According to PBE, the (001) surface of Ba2CuAu in Amm2 has a surface energy of 0.3 J/m2.

According to VASP (RPBE), Pt/Rh/Ru(0001) at −1.3% strain has a d-band centre of -2.33 eV, a lowest exchange energy with the second layer of 0.39 eV, a height of OH above the scaling line of 0.27 eV, an overpotential of oxygen reduction of 0.454 V and an overpotential of hydrogen evolution of 0.09 V.

According to r2SCAN+rVV10, BiO(NO3) in Pcca has a volume of 12 Å³/atom.

According to VASP (PBEsol with hybrid band edges), GaP–GaAs alloy (24% GaAs) doped with Be to 10^17.25 cm⁻³, grown at 800 °C, anion share 0.22 and a hydrogen partial pressure of 10^−1 bar, with a post-growth anneal at 550 °C (remark: in holes, at the solubility limit) has a log10 of the doping limit per cm³ of 19.04.

According to r2SCAN+rVV10, HfAu₂ in I4/mmm, tetragonal has a largest atomic moment of 0.09 μB, a magnetisation of 0.04 T, a size of the spin polarisation at Fermi level of 26 % and a lead of parallel spins over the best other order of 4 meV per magnetic atom.

At the DFT code (PBEsol) level, HfO2: monoclinic HfO2 with 1 Ti added, and 1 Hf and 1 O removed, structure 07a7be shows an energy from the start of -0.30 eV.

According to rev-vdW-DF2, Ge2SeS in P21/m has an energy of formation of -0.3 eV/atom.

According to band-to-band tunnelling in the simulated diode, from HSE06-matched PBE bands, a doped AlGaAs₂ layer (d = 0.5 µm, N = 1·10¹⁵ cm⁻³) (remark: an upper limit) has a log10 of the tunnelling current at breakdown of -20 A/cm².